Calculated properties

Pt (111)–ZrO2 (101) (tetragonal zirconia structure) interface
functional: r2SCAN+rVV10
metal–substrate distance: 2.04 Å

CuPd(110) on HfO2(110) (polar orthorhombic hafnia structure)
functional: r2SCAN+rVV10
metal–substrate distance: 2.06 Å

Pd (111)–Ca-ended CaZrO3 (010) (orthorhombic perovskite structure) interface
functional: r2SCAN+rVV10
metal–substrate distance: 2.26 Å

Li (110)–AlF3 (11−20) (rhombohedral trifluoride structure) interface
functional: r2SCAN+rVV10
metal–substrate distance: 0.86 Å